Computed values

With DFT (r2SCAN), we obtain for NaTbO2 in I41/amd a conduction-band density of states effective mass of 0.45 m₀, a DOS effective mass m_d* for holes of 8.58 m₀, a minimum interband spacing to the next-higher band over near-edge electron states of 0.02 eV, a minimum directional electron effective mass of 0.40 m₀, an electron effective mass in the heaviest direction of 0.46 m₀ and an absolute CBM offset between spin channels of 0.00 eV.
With DFT (r2SCAN), we obtain for HgTl2O in R3m a conduction-band density of states effective mass of 0.56 m₀, a DOS effective mass m_d* for holes of 4.92 m₀, an average effective mass of holes with the r²SCAN functional of 0.38 m₀, a minimum interband spacing to the next-higher band over near-edge electron states of 0.74 eV, a minimum directional electron effective mass of 0.14 m₀ and an electron effective mass in the heaviest direction of 0.40 m₀.
With r2SCAN+rVV10, we obtain for AgBiMo2O8 in C2/m a conduction-band density of states effective mass of 2.02 m₀, a DOS effective mass m_d* for holes of 5.67 m₀, a minimum interband spacing to the next-higher band over near-edge electron states of 0.09 eV, a minimum directional electron effective mass of 1.03 m₀, an electron effective mass in the heaviest direction of 3.49 m₀ and an absolute CBM offset between spin channels of 0.00 eV.
Calculations on Li2CaSiO4 in I-42m with a calculation of effective masses (r2SCAN on HSE06's structure, without spin-orbit coupling) yield a conduction-band density of states effective mass of 0.51 m₀, a DOS effective mass m_d* for holes of 3.00 m₀, an avg. m_h* of 3.16 m₀, a minimum interband spacing to the next-higher band over near-edge electron states of 0.64 eV, a minimum directional electron effective mass of 0.51 m₀ and an electron effective mass in the heaviest direction of 0.52 m₀.
Calculations on SrZn₂As₂ in P3̄m1, #164 with r2SCAN+rVV10 yield a conduction-band density of states effective mass of 0.55 m₀, a DOS effective mass m_d* for holes of 0.64 m₀, a minimum interband spacing to the next-higher band over near-edge electron states of 0.57 eV, a minimum directional electron effective mass of 0.11 m₀, an electron effective mass in the heaviest direction of 16.15 m₀ and an absolute CBM offset between spin channels of 0.00 eV.
With r2SCAN+rVV10, we obtain for CuAl3P2Se2 in P-4m2 a conduction-band density of states effective mass of 0.94 m₀, a DOS effective mass m_d* for holes of 3.38 m₀, a minimum interband spacing to the next-higher band over near-edge electron states of 0.00 eV, a minimum directional electron effective mass of 0.31 m₀, an electron effective mass in the heaviest direction of 4.37 m₀ and an absolute CBM offset between spin channels of 0.00 eV.
Calculations on luzonite Ga3AlAs4 in P-43m with r2SCAN+rVV10, without spin-orbit coupling, at 300 K yield a conduction-band density of states effective mass of 0.12 m₀ and a DOS effective mass m_d* for holes of 1.44 m₀.
Calculations on La₂GaN₃ in C2/c, #15 with r2SCAN+rVV10 yield a conduction-band density of states effective mass of 1.85 m₀, a DOS effective mass m_d* for holes of 1.85 m₀, a minimum interband spacing to the next-higher band over near-edge electron states of 0.00 eV, a minimum directional electron effective mass of 1.08 m₀, an electron effective mass in the heaviest direction of 2.58 m₀ and an absolute CBM offset between spin channels of 0.00 eV.
With r2SCAN+rVV10, we obtain for perovskite NaZnF₃ a conduction-band density of states effective mass of 0.50 m₀, a DOS effective mass m_d* for holes of 6.06 m₀, a minimum interband spacing to the next-higher band over near-edge electron states of 2.53 eV, a minimum directional electron effective mass of 0.50 m₀, an electron effective mass in the heaviest direction of 0.51 m₀ and an absolute CBM offset between spin channels of 0.00 eV.
With r2SCAN+rVV10, we obtain for spinel ZnGa2O4 in Fd-3m a conduction-band density of states effective mass of 0.27 m₀, a DOS effective mass m_d* for holes of 13.06 m₀, a minimum interband spacing to the next-higher band over near-edge electron states of 3.50 eV, a minimum directional electron effective mass of 0.27 m₀, an electron effective mass in the heaviest direction of 0.27 m₀ and an absolute CBM offset between spin channels of 0.00 eV.
Calculations on RbY₂AgS₄ in Cmcm, #63 with r2SCAN+rVV10, without spin-orbit coupling, at 300 K yield a conduction-band density of states effective mass of 1.45 m₀ and a DOS effective mass m_d* for holes of 1.19 m₀.
Calculations on corundum-type In₂S₃ with r2SCAN+rVV10 yield a conduction-band density of states effective mass of 0.11 m₀, a DOS effective mass m_d* for holes of 3.33 m₀, a minimum interband spacing to the next-higher band over near-edge electron states of 1.54 eV, a minimum directional electron effective mass of 0.11 m₀, an electron effective mass in the heaviest direction of 0.11 m₀ and an absolute CBM offset between spin channels of 0.00 eV.
Calculations on orthorhombic perovskite CaCrO₃ with r2SCAN+U+rVV10, without spin-orbit coupling, at 300 K yield a conduction-band density of states effective mass of 10.07 m₀ and a DOS effective mass m_d* for holes of 11.36 m₀.
With r2SCAN+rVV10, we obtain for Mg₂ZnS₃ in Cc, #9 a conduction-band density of states effective mass of 0.26 m₀, a DOS effective mass m_d* for holes of 3.23 m₀, a minimum interband spacing to the next-higher band over near-edge electron states of 1.06 eV, a minimum directional electron effective mass of 0.26 m₀, an electron effective mass in the heaviest direction of 0.27 m₀ and an absolute CBM offset between spin channels of 0.00 eV.
Calculations on Mg2ZnAs2 in P3m1 with r2SCAN+rVV10 yield a conduction-band density of states effective mass of 0.83 m₀, a DOS effective mass m_d* for holes of 0.70 m₀, a minimum interband spacing to the next-higher band over near-edge electron states of 1.06 eV, a minimum directional electron effective mass of 0.22 m₀, an electron effective mass in the heaviest direction of 0.23 m₀ and an absolute CBM offset between spin channels of 0.00 eV.
Calculations on CuCd₂InS₄ in I4̄2m, #121 with DFT (r2SCAN) yield a conduction-band density of states effective mass of 0.12 m₀, a DOS effective mass m_d* for holes of 1.64 m₀, a minimum interband spacing to the next-higher band over near-edge electron states of 2.06 eV, a minimum directional electron effective mass of 0.13 m₀, an electron effective mass in the heaviest direction of 0.13 m₀ and an absolute CBM offset between spin channels of 0.00 eV.
Calculations on Mg2Sn2As3P in C2 with r2SCAN+rVV10, without spin-orbit coupling, at 300 K yield a conduction-band density of states effective mass of 0.11 m₀ and a DOS effective mass m_d* for holes of 0.68 m₀.
Calculations on CsGaS₂-mC16 in C2/c, #15 with r2SCAN+rVV10 yield a conduction-band density of states effective mass of 2.20 m₀, a DOS effective mass m_d* for holes of 4.57 m₀, a minimum interband spacing to the next-higher band over near-edge electron states of 0.21 eV, a minimum directional electron effective mass of 0.45 m₀, an electron effective mass in the heaviest direction of 6.54 m₀ and an absolute CBM offset between spin channels of 0.00 eV.
Calculations on Li₂SiF₆ in P321, #150 with r2SCAN+rVV10 yield a conduction-band density of states effective mass of 0.66 m₀, a DOS effective mass m_d* for holes of 18.82 m₀, a minimum interband spacing to the next-higher band over near-edge electron states of 2.21 eV, a minimum directional electron effective mass of 0.66 m₀, an electron effective mass in the heaviest direction of 0.68 m₀ and an absolute CBM offset between spin channels of 0.00 eV.
Calculations on HfTeO₅ in Cc, #9 with DFT (r2SCAN) yield a conduction-band density of states effective mass of 0.61 m₀, a DOS effective mass m_d* for holes of 9.53 m₀, a minimum interband spacing to the next-higher band over near-edge electron states of 2.92 eV, a minimum directional electron effective mass of 0.54 m₀, an electron effective mass in the heaviest direction of 0.73 m₀ and an absolute CBM offset between spin channels of 0.00 eV.